{"formula": "Br–Si–NH–Si–Cl dimers at +1.5% strain", "xc": "r2SCAN ΔSCF with a full core hole", "Si 2p shift of the right atom [eV]": 1.25}
{"formula": "H–Si–S–Si–CCH dimers at +1% strain", "xc": "Quantum ESPRESSO (PBE, equivalent core)", "Si 2p shift of the right atom [eV]": 1.06}
{"formula": "H–Si–CH2–Si–Br dimers", "xc": "Quantum ESPRESSO (PBE, equivalent core)", "Si 2p shift of the right atom [eV]": 0.93}
{"formula": "H3C–Si–CH2–Si–H dimers at +2% strain", "xc": "VASP (PBE, initial state)", "Si 2p shift of the right atom [eV]": -0.19}